{"formula": "amorphous HfO2 on amorphous In2O3", "case": "Hf atom (bonded to 5 O at 1.90 to 2.17 Å; 3.1 Å from the defect's centre; 2.3 Å into the amorphous HfO2 from the interface) at an O vacancy with 2 La in place of 2 Hf beside it (charge 0; 1.6 Å into the amorphous HfO2 from the interface) in a stack", "xc": "r2SCAN ΔSCF on HSE06 geometries", "remark": "atoms' shifts narrowly missed their lab check; one small model of the interface; includes a wider rearrangement of the stack; the frozen core made Hf's shifts 21% too large in test molecules", "EB − ⟨EB⟩ for Hf 4f (average taken inside the amorphous HfO₂ without the defect) [eV]": -0.24}
{"formula": "o-phase Hf₀.₅Zr₀.₅O₂(100) on an amorphous SiO₂ layer", "case": "Hf atom (bonded to 7 O at 2.03 to 2.57 Å; 3.7 Å from the defect's centre; 1.0 Å into the orthorhombic Hf0.5Zr0.5O2 from the interface) at an O vacancy with added 2 H (charge +4; 0.7 Å into the amorphous SiO2 from the interface) in a stack", "xc": "r2SCAN ΔSCF on HSE06 geometries", "remark": "atoms' shifts narrowly missed their lab check; one small model of the interface; the alloy is an ordered stand-in; the passivant doesn't stay bonded at the defect; the frozen core made Hf's shifts 21% too large in test molecules", "chemical shift of the Hf 4f line relative to its mean in defect-free orthorhombic Hf₀.₅Zr₀.₅O₂ [eV]": 1.64}
{"formula": "amorphous InGaZnO₄ with an amorphous HfO₂ overlayer", "case": "Hf atom (bonded to 6 O at 2.01 to 2.23 Å; 2.3 Å from the defect's centre; 0.4 Å into the amorphous HfO2 from the interface) at an O vacancy (charge 0; 0.9 Å into the amorphous InGaZnO4 from the interface) in a stack", "xc": "r2SCAN ΔSCF on HSE06 geometries", "remark": "atoms' shifts narrowly missed their lab check; one small model of the interface; the frozen core made Hf's shifts 21% too large in test molecules", "ΔBE (Hf 4f, same atom, with defect minus without) [eV]": -0.21}
{"formula": "(110) silicon with HfO₂ over an interlayer of SiO₂", "case": "Hf atom (bonded to 5 O at 2.00 to 2.18 Å and 1 H at 2.04 Å; bonded to the added H; 4.0 Å into the amorphous HfO2 from the SiO2/HfO2 interface nearest the channel's lower face) at interstitial H (charge -1; 3.7 Å into the amorphous HfO2 from the SiO2/HfO2 interface nearest the channel's lower face) in a stack", "xc": "r2SCAN ΔSCF on HSE06 geometries", "remark": "atoms' shifts narrowly missed their lab check; one small model of the interface; includes a wider rearrangement of the stack; a final state kept from drawing electrons into an empty level; the frozen core made Hf's shifts 21% too large in test molecules", "EB − ⟨EB⟩ for Hf 4f (average taken inside the amorphous HfO₂ without the defect) [eV]": -0.26}
{"formula": "m-HfO₂(001)/a-SiO₂ heterostructure", "case": "Hf atom (bonded to 1 H at 1.99 Å and 7 O at 2.07 to 2.39 Å; bonded to the added H; 4.2 Å into the monoclinic HfO2 from the interface) at interstitial H (charge -1; 4.5 Å into the monoclinic HfO2 from the interface) in a stack", "xc": "HSE06 ΔSCF", "remark": "atoms' shifts narrowly missed their lab check; one small model of the interface; the frozen core made Hf's shifts 21% too large in test molecules", "ΔBE (Hf 4f, same atom, with defect minus without) [eV]": -0.54}
{"formula": "slab of orthorhombic Hf₀.₅Zr₀.₅O₂ between the (001) faces of two tungsten electrodes, with a further 6.0 O atoms per square nanometre", "case": "Hf atom (bonded to 6 O at 2.01 to 2.23 Å; 2.1 Å from the defect's centre; 3.1 Å into the orthorhombic Hf0.5Zr0.5O2 from the electrode's outer plane that the polarization points away from) at an O vacancy (1.4 Å outside the electrode's outer plane that the polarization points away from) in a stack", "xc": "PBEsol ΔSCF on r2SCAN geometries", "remark": "atoms' shifts narrowly missed their lab check; one small model of the interface; the stack has a lower, rebuilt form; atoms move off their sites; the defect has rebonded away from its first site; the shift's zero is unsure by a few tenths of an eV; the frozen core made Hf's shifts 21% too large in test molecules", "Hf 4f core-level shift from the average 3–5.5 Å-from-metal line of undefected orthorhombic Hf₀.₅Zr₀.₅O₂ [eV]": -0.27, "initial-state part of the Hf 4f shift (relative to the mean line 3 to 5.5 Å from the metal in the orthorhombic Hf0.5Zr0.5O2 without the defect) [eV]": -0.16, "final-state (screening) part of the Hf 4f shift (relative to the mean line 3 to 5.5 Å from the metal in the orthorhombic Hf0.5Zr0.5O2 without the defect) [eV]": -0.11}
{"formula": "ordered Hf₀.₅Zr₀.₅O₂", "sg": "Pc, #7", "case": "H–La defect pair (Hᵢ–La_Zr), polar orthorhombic phase, Hf and Zr in alternate (001) planes, charge -2, atom: Hf with 7 O at 2.01 to 2.26 Å and 1 H at 2.04 Å, 2.0 Å from the defect", "xc": "HSE06 ΔSCF on r2SCAN geometries", "remark": "such values missed their lab check, which had only other elements; the frozen core may make Hf's shifts 10 to 20% too large", "ΔBE(Hf 4f) vs. defect-free bulk [eV]": -0.57}
{"formula": "AlN", "case": "Y–Hf defect pair (Y_Al–Hf_Al), charge +1, atom: Hf with 5 N at 2.02 to 2.77 Å, part of the defect", "xc": "HSE06 ΔSCF on r2SCAN geometries", "remark": "such values missed their lab check, which had only other elements; the frozen core may make Hf's shifts 10 to 20% too large", "Hf 4f XPS chemical shift vs. Hf on the Al site (q = +1) [eV]": -0.21}